| formula | symmetry | case | method | remark | result |
|---|---|---|---|---|---|
| Ag$_{2}$HfTe$_{3}$ | C2/m | (40$\bar{1}$)-oriented surface, terminated by Te over half a layer of Ag and Te, from the bulk band edges | r2SCAN+rVV10 | - | VBM depth below vacuum 4.97 eV |
| barium thiosilicate | Pnma | (101)-oriented surface, terminated by 2 S over Ba and S, from the bulk band edges | HSE | - | electron affinity 1.47 eV |
| LiTiF5 | C2/c | F vacancy, site 8f at 0.03 0.26 0.46 | r2SCAN with HSE06 band edges | further charges may be stable; Its formation energy is below zero at every Fermi level, so either the crystal takes up this defect in bulk, or a competing phase that would limit it isn't listed | ZPL (h⁺ capture at q = 0) 3.75 eV; reorganization energy for hole capture by the q = 0 defect 1.62 eV; mean energy of the phonons coupled to hole capture by a centre of charge 0 73 meV; lower bound to the Huang-Rhys S factor for hole capture at a centre in charge state 0 22.3; classical barrier ΔE$_{b}$ for non-radiative hole capture in the 0 charge state 0.70 eV; vertical emission energy for radiative hole capture by the 0 state 2.13 eV |
| luzonite-type In$_{3}$GaAs$_{4}$ | P$\bar{4}$3m | substitutional cobalt on the gallium site, Δμ at the growth limit of lowest defect ΔH$_{f}$ | r2SCAN+rVV10 with HSE06 band edges | further charges may be stable | defect formation energy of the -1 charge state for E$_{F}$ at the valence band edge 1.60 eV; defect formation energy of the -2 charge state for E$_{F}$ at the valence band edge 2.98 eV |
| Ni(O2)2F2 | Pca21 | (010) surface, ending in half a plane of O over O, F, Ni, O, OF, OF, O, Ni, F, O, 2 O and O | r2SCAN+rVV10 | - | sphere-integrated magnetisation of the outermost oxygen atoms 0.58 μ_B; sphere-integrated magnetisation of the outermost nickel atoms 1.39 μ_B |
| L21 Co$_{2}$TiGe | - | (110)-oriented surface, terminated by Co$_{2}$TiGe over Co$_{2}$TiGe | r²SCAN | - | sphere-integrated magnetisation of the outermost cobalt atoms 0.95 μ_B |
| In2SbP | I-42d | (110) surface, ending in In over SbP, from the bulk band edges | r2SCAN+rVV10 | - | VBM depth below vacuum 4.98 eV |
| Sb$_{2}$Si$_{3}$O$_{9}$ | P6$_{3}$/m | - | r2SCAN+rVV10 | - | distance to the convex hull 0.0 meV atom⁻¹; E$_{coh}$ 5.75 eV per atom; crystallographic density D$_{x}$ 4.18 g/cm³; formation energy with SOC -2.480 eV per atom |
| sulvanite Cu$_{3}$VS$_{4}$ | P$\bar{4}$3m | substitutional fluorine on the sulfur site | r2SCAN with HSE06 band edges | - | no. of unpaired e⁻ (charge +1) 0.00; no. of unpaired e⁻ (charge 0) 1; no. of unpaired e⁻ (charge -1) 2 |
| h-BN | P63/mmc | Al on B's site next to N on B's site | HSE | some electrons of Al_B–N_B(-2) may be the host's own; the host may rearrange around Al_B–N_B(-2) | metastable transition level ε(-/2-) measured from the VBM 4.62 eV; metastable transition level ε(-/2-) measured down from the CBM 0.93 eV |
| CuAu-ordered GaAlN$_{2}$ | - | (001)-oriented surface, terminated by half a layer of Ga over N, from the bulk band edges | HSE | - | VBM depth below vacuum 5.12 eV |
| NH$_{4}$ScAs$_{2}$O$_{7}$ | P2$_{1}$/c | substitutional fluorine on the oxygen site, Wyckoff 4e, x = 0.15, y = 0.6, z = 0.02, equilibrated with the competing phases the compound would decompose into | r2SCAN with HSE06 band edges | The perfect crystal gains by a distortion that a defect or a carrier set off in another calculation, so it is probably unstable at 0 K, and these numbers are for the undistorted form | formation energy with the Fermi level at midgap 1.09 eV |